{"compound": "ordered Hf0.5Zr0.5O2", "space_group": "Pc", "system": "tantalum–strontium complex (Ta_Hf–Sr_Hf), polar orthorhombic phase, Hf and Zr in alternate (001) planes, charge 0, spin 1/2, about C1 symmetry, nucleus: Ta with 7 O at 1.85 to 2.28 Å, part of the defect, 3.74 Å from the atom with the most spin", "method": "r²SCAN on HSE06 geometries", "remark": "transition-metal guests' couplings missed their lab check; this charge is never the stable one; the isotropic part lacks core polarization; in a test radical the isotropic part was over 25% off the all-electron value", "¹⁸¹Ta anisotropic hyperfine parameter b (A∥ = a + 2b) [MHz]": 0.12}